Compound & System & Method & Remark & ⁶⁷Zn quadrupolar coupling constant C_Q [MHz] \\
\hline
low-density amorphous InGaZnO4 (5.24 g/cm³) & Zn atom (bonded to 4 O at 1.90 to 2.02 Å), melt-quench model no. 7, without defects & LAK on r2SCAN geometries & such values missed their lab check; a learned potential made the glass & 18.2 \\